Simulation summary

| Formula | Case | Theory | Remark | s contribution to the local spin moment in the PAW sphere [electrons] | n$_p$↑ − n$_p$↓ within the atomic PAW sphere [electrons] | n$_d$↑ − n$_d$↓ in the atom's PAW sphere [electrons] |
|---|---|---|---|---|---|---|
| a-InGaZnO$_4$ at a low density of 5.24 g/cm³ | In atom (neighbours O at 2.05, 2.09, 2.10 and 2.16 Å; H at 1.97 Å; nearest metal Ga at 2.94 Å; 1.97 Å from the defect) at an O vacancy holding one H (charge 0; as H on metal; the missing O was bonded to 1 Ga and 2 Zn; nearest metals Ga at 1.7 Å, Zn at 1.8 Å, Zn at 1.8 Å, In at 3.1 Å and Zn at 3.5 Å) | HSE06 on r2SCAN geometries | a learned potential made the glass; it may ionize in a larger cell; this form is never the stable one in HSE06 | 0.017 | 0.019 | 0.006 |